DFT results

a 2-atom Fe cluster on monolayer WSe2 (lowest form found, unreacted with the surface) was studied in HSE06+D3(BJ)//r²SCAN+rVV10 (remark: the same calculation in r2SCAN+rVV10 missed its lab check; rests on an intact structure that is metastable against reacting with the surface), where its −E_form per atom of the adsorbed cluster, relative to isolated adatoms (positive = stable) equals 0.59 eV, its energy to remove one atom from the cluster as an isolated adatom equals 1.19 eV and its cohesive energy per atom of the adsorbed cluster, including its bonding to the surface, vs. free atoms (positive = bound) equals 1.09 eV.
Within r²SCAN+rVV10, a 5-atom Ru cluster on monolayer 1T-SnS2 (lowest form found, unreacted with the surface) (remark: this method missed its lab check; a much lower form may have been missed; rests on an intact structure that is metastable against reacting with the surface) is found to have a −E_form per atom of the adsorbed cluster, relative to isolated adatoms (positive = stable) of -0.12 eV, an energy to remove one atom from the cluster as an isolated adatom of -1.81 eV, a per-atom energy with the bulk metal as zero of 1.99 eV, a cohesive energy per atom of the adsorbed cluster, including its bonding to the surface, vs. free atoms (positive = bound) of 4.68 eV and an energy cost of dividing into two surface-bound clusters with 3 and 2 atoms of 3.21 eV.
a 3-atom Ni cluster on TiN(111), with a full layer of NH in the places of the next N (lowest form found, unreacted with the surface) was studied in r²SCAN+rVV10 (remark: this method missed its lab check; an idealized termination), where its −E_form per atom of the adsorbed cluster, relative to isolated adatoms (positive = stable) equals 0.43 eV, its per-atom energy with the bulk metal as zero equals 1.45 eV and its cohesive energy per atom of the adsorbed cluster, including its bonding to the surface, vs. free atoms (positive = bound) equals 3.40 eV.
Within PBEsol, Cu_3/RuAl(110) (clean surface) (best structure from the search, no reaction with the substrate) (remark: the same calculation in r2SCAN+rVV10 missed its lab check) is found to have a −E_form per atom of the adsorbed cluster, relative to isolated adatoms (positive = stable) of 0.20 eV, an energy to remove one atom from the cluster as an isolated adatom of 0.33 eV, a per-atom energy with the bulk metal as zero of 0.37 eV and a cohesive energy per atom of the adsorbed cluster, including its bonding to the surface, vs. free atoms (positive = bound) of 3.71 eV.
a 3-atom In cluster on Cu(100) (lowest form found, unreacted with the surface) was studied in RPBE (remark: the same calculation in r2SCAN+rVV10 missed its lab check), where its −E_form per atom of the adsorbed cluster, relative to isolated adatoms (positive = stable) equals -0.01 eV, its energy to remove one atom from the cluster as an isolated adatom equals -0.03 eV and its cohesive energy per atom of the adsorbed cluster, including its bonding to the surface, vs. free atoms (positive = bound) equals 2.28 eV.
Within rev-vdW-DF2, a supported Cu_6 cluster on hydroxylated α-Al2O3(0001) at a bridging-OH density of 15.3 nm⁻² (best structure from the search, no reaction with the substrate) (remark: the same calculation in r2SCAN+rVV10 missed its lab check) is found to have a −E_form per atom of the adsorbed cluster, relative to isolated adatoms (positive = stable) of 1.39 eV, an energy to remove one atom from the cluster as an isolated adatom of 2.32 eV, a per-atom energy with the bulk metal as zero of 1.36 eV, a cohesive energy per atom of the adsorbed cluster, including its bonding to the surface, vs. free atoms (positive = bound) of 2.23 eV, an energy cost of dividing into two surface-bound clusters with 4 and 2 atoms of 1.80 eV and an energy cost of dividing into two surface-bound clusters with 3 and 3 atoms of 2.80 eV.
Al_2 cluster on low-cristobalite SiO2(101) with 4.9 single silanol groups per square nanometre (best structure from the search, no reaction with the substrate) was studied in HSE06+D3(BJ)//r²SCAN+rVV10 (remark: the same calculation in r2SCAN+rVV10 missed its lab check), where its −E_form per atom of the adsorbed cluster, relative to isolated adatoms (positive = stable) equals 0.50 eV, its energy to remove one atom from the cluster as an isolated adatom equals 1.00 eV and its cohesive energy per atom of the adsorbed cluster, including its bonding to the surface, vs. free atoms (positive = bound) equals 1.33 eV.
Within r²SCAN+rVV10, a 6-atom Pt cluster on W(110) (lowest form found, unreacted with the surface) (remark: this method missed its lab check) is found to have a −E_form per atom of the adsorbed cluster, relative to isolated adatoms (positive = stable) of 0.19 eV, an energy to remove one atom from the cluster as an isolated adatom of 0.27 eV, a per-atom energy with the bulk metal as zero of -0.96 eV, a cohesive energy per atom of the adsorbed cluster, including its bonding to the surface, vs. free atoms (positive = bound) of 7.07 eV, an energy cost of dividing into two surface-bound clusters with 4 and 2 atoms of 0.51 eV and an energy cost of dividing into two surface-bound clusters with 3 and 3 atoms of 0.51 eV.